Simulation summary

BaS$_{3}$Se (001) surface in #11, 13.6 Å film | RPBE | E$_{vac}$ − E$_{VBM}$ 4.83 eV
ClCsITl in #99, neutral Cs antisite on the Tl site, 32-atom cell, from the pure elements | DFT-LDA (remark: doubtful: it includes the strain energy of another functional's geometry) | formation enthalpy -2.16 eV
chalcopyrite BeP$_{2}$Sn | r²SCAN+D3(BJ) | cell volume per atom 19.6 Å³/atom
Al$_{2}$AsP in #160, S-on-As substitution, under +1.5% of biaxial strain in the (0001) plane ({111} on the underlying cubic axes), 1 in 7 | DFT (PBEsol) | theoretical max. energy gap near E$_{F}$ 1.286 eV | theoretical energy gap between occupied and unoccupied states 0.000 eV